Calculations on alpha-Ti(11-20) (8.8 Å thick) with PET-OMat-S (machine-learned potential) yield an E_surf of 1.82 J/m^2. In the lab, Ti (P63/mmc) shows a mean surface energy of 1.7 J/m².